Simulation summary

According to PBEsol, Ti2W3Ni (space group P4/mmm) has a lowest principal resistivity ρ_min at 300 K (phonon scattering only) of 17.29 uOhm cm, an electrical resistivity anisotropy ratio (max/min) of 1.32, a phonon-limited electrical resistivity at 77 K from the Ziman formula of 3.03 uOhm cm, a phonon-limited (1/ρ)(dρ/dT) at T = 300 K of 0.36 % per K, a Drude relaxation time at 300 K of 10.1 fs and a plasma frequency (PBEsol) of 5.07 eV.